First-principles data

* free-standing (101)-oriented film of polar orthorhombic HfO$_{2}$ (Pmn21, 6 cation layers thick), indexed on a 3.4 × 5.1 × 3.8 Å cell, 1×2 cell, with 1 × (O²⁻ added on the positive face and O²⁻ taken off on the negative face) per 52 Å² cell: r2SCAN+rVV10 (remark: not checked against measurements; it may have no barrier to the lower form; only metastable) interlayer separation Δz between cation planes 1 and 2 (plane 1 at the positive polar surface) 2.511 Å, interlayer separation Δz between cation planes 2 and 3 (plane 1 at the positive polar surface) 2.536 Å, interlayer separation Δz between cation planes 3 and 4 (plane 1 at the positive polar surface) 2.556 Å, interlayer separation Δz between cation planes 4 and 5 (plane 1 at the positive polar surface) 2.636 Å, interlayer separation Δz between cation planes 5 and 6 (plane 1 at the positive polar surface) 2.554 Å